Crystal & Symmetry & Case & Functional & Remark & Axial ZFS DSS from the spin-spin interaction alone [MHz] & Absolute value of the rhombic ZFS parameter E (spin-spin part) [MHz] \\
\hline
zircon-type ZrSiO4 & - & defect pair of yttrium substituting for zirconium and nitrogen substituting for oxygen, charge 0, spin 1, about Cs symmetry & DD-PBE0 on HSE06 geometries & such values missed their lab check; not corrected for spin contamination; values under 150 MHz may be the supercell's & 45987 & 36 \\
alpha-Al2O3 & R-3c & C on O's site next to Ca on Al's site, charge -1, spin 1, about C1 symmetry & HSE & such values missed their lab check; not corrected for spin contamination; values under 150 MHz may be the supercell's & 22057 & 96 \\
Si2N2O & Cmc21 & defect pair of carbon substituting for nitrogen and carbon substituting for nitrogen, charge 0, spin 1, about C1 symmetry & DD-PBE0 on HSE06 geometries & such values missed their lab check; not corrected for spin contamination & 2818 & 632 \\
4H-SiC & - & calcium substituting for silicon, 4H polytype, charge +1, spin 3/2, on the quasi-cubic site of Si, about Cs symmetry & r²SCAN on HSE06 geometries & such values missed their lab check; a state with opposed spins is lower; the ground state is unsure; not corrected for spin contamination; values under 150 MHz may be the supercell's; D's sign means little & -293 & 90 \\
BN & F-43m & zinc substituting for boron, charge +1, spin 1, about C3v symmetry & r²SCAN on HSE06 geometries & such values missed their lab check; not corrected for spin contamination & 2051 & 0.00 \\